Simulation summary

SnTi$_{2}$Ba$_{3}$O$_{9}$ (Amm2, orthorhombic) (+1.6% uniaxial strain along [001]) was studied in GGA-PBE (remark: doubtful), where its hole mass (harmonic mean over directions) equals 1.435 m_e. Within GGA-PBE, Cs2RbI3 (I4/mmm) is found to have a hole mass (harmonic mean over directions) of 1.408 m_e, a shear modulus (Hill average) of 4.27 GPa, a Young's modulus (Hill average) of 10.91 GPa, an elastic constant C11 of 13.19 GPa and an elastic constant C12 of 8.43 GPa. AgLa$_{3}$SiS$_{7}$ (P6$_{3}$, hexagonal) (-1.5% biaxial strain in the (0001) plane) was studied in PBE+D3(BJ), where its hole mass (harmonic mean over directions) equals 1.102 m_e. Within r²SCAN, MnCaO$_{2}$ (I4$_{1}$/amd, tetragonal) (remark: doubtful) is found to have a hole mass (harmonic mean over directions) of 1.365 m_e.